Calculated properties

formula  space group  case  method  remark  result  experiment
ScAlN2  R3m  +0.8% uniaxial strain along [1-100]  DFT (LDA)  doubtful: the k-points may have missed a band edge, or a crossing of bands  electron effective mass 1.73 m_e  -
hexagonal close-packed Lu  -  pressurized to 2 GPa  DFT-PBEsol  -  resistivity at 300 K 37.1 μΩ cm  Lu (hexagonal, P63/mmc) at ambient pressure: resistivity 58.2 μΩ cm (290 to 300 K)
4H hexagonal Ag  -  under biaxial strain of -4.5% in the (0001) plane, other dimensions fixed  DFT-PBEsol  -  mean distance to the nearest neighbour 2.725 Å; shortest distance from Ag to its first shell of neighbours 2.725 Å; longest distance from Ag to its first shell of neighbours 2.838 Å  -
B4PAsSb2  I-42m, tetragonal  -  DFT (LDA)  -  electron effective mass 0.31 m_e  -
CaMg2Sb2  P-3m1  -  DFT (r2SCAN)  -  calculated smallest direct gap 2.010 eV  -
HfTi2CN2  P-3m1, trigonal  -  PET-OMat-S (machine-learned potential)  -  formation energy -1.52 eV/atom  -
ordered Ta0.5Nb0.5N  P-6m2, hexagonal  -  AM05  -  volume 10.6 Å³/atom  -
zincblende AlP  F-43m, cubic  (001) plane strained biaxially by -1%  MACE-MPA-0 (machine-learned potential)  -  volume 20.5 Å³/atom  -
AlBNP  P3m1, trigonal  -  DFT-PBE  -  volume 11.6 Å³/atom  -
TaWGe4  P4/mmm  on the lattice of TaWSi4  DFT (r2SCAN)  -  density of states within about 0.2 eV of the Fermi level 0.215 states/eV per atom; Drude plasma energy (mean over directions) 4.250 eV; Drude plasma energy (in the basal plane) 4.870 eV; Drude plasma energy (along c) 2.602 eV; resistivity times mean free path, ρλ (mean over directions) 19.90 10⁻¹⁶ Ω m²; resistivity times mean free path, ρλ (in the basal plane) 15.31 10⁻¹⁶ Ω m²  -
ordered Hf0.25Zr0.75N  P4/mmm, tetragonal  -  DFT-PBEsol  -  density of states within about 0.2 eV of the Fermi level 0.309 states/eV per atom; shear modulus (Hill average) 165.2 GPa; Young's modulus (Hill average) 412.5 GPa; elastic constant C11 481.7 GPa; elastic constant C12 217.1 GPa; elastic constant C13 116.1 GPa  -
ordered Ti0.5Zr0.5Ni  Fm-3m, cubic  -  DFT-PBEsol  -  formation energy -0.34 eV/atom  -